Simulation summary

According to r²SCAN, BaZnOSe(11-20) (No. 186) has a surface energy per unit area of 0.48 J/m^2.

At the r²SCAN level, LaTiSbO6 (No. 149) shows a separation between the self-trapped electron level and the bottom of the conduction band of 1.24 eV, a self-trapping energy EST for electrons of 0.33 eV and a depth of the self-trapped electron level on Ti of 1.24 eV.

At the r²SCAN level, BaSm4Si3O12Se (No. 174) (remark: 4f levels left out) shows a computed band gap Eg of 3.00 eV.

At the the study of a defect (r²SCAN, against HSE06's band edges, with one trapped carrier's self-interaction removed) level, Sb on Mo's site in Sr3MoO6 (R-3) shows a defect formation energy for a midgap Fermi level, minimized over the allowed atomic chemical potentials of 0.23 eV.

According to r²SCAN+rVV10, strontium magnesium tetrafluoride (No. 36) has a shear modulus of 37 GPa and an E of 95 GPa.

At the r²SCAN level, HfNb4Sb4 (I4/m) shows a shear modulus of 57 GPa and an E of 145 GPa.

At the HSE06 level, ZrSnF6 (P2/c) shows a computed smallest direct band-gap energy Eg,dir of 5.04 eV and a computed energy gap including spin-orbit interaction of 5.01 eV.

At the r²SCAN+rVV10 level, the (111) surface of YZrRu2 (P4/mmm) shows a surface energy per unit area of 2.41 J/m^2.

According to r²SCAN, zirconium monoboride (No. 62) has a heat of formation of -0.74 eV per atom.

According to r²SCAN, MgCd3S4 (No. 115) has a V/N of 24.6 Å³/atom.

At the r²SCAN level, uranium dodecaboride (No. 225) shows an elongation of the Wulff shape of 1, a flatness of the minimum-surface-energy crystal shape of 1, a surface energy weighted by Wulff facet area fractions of 3.10 J/m^2, a formation energy of a 5-nanometer particle of -0.092 eV per atom, a Wulff shape sphericity Ψ of 0.98 and a {100} Wulff area fraction of 13.8 %.

According to the study of doping limits (r²SCAN+rVV10, against HSE06's band edges), Ag2HgSnTe3S (Cm) has an n-type doping limit below the conduction band minimum of 0.08 eV and a p-type doping limit above the VBM of 0.14 eV.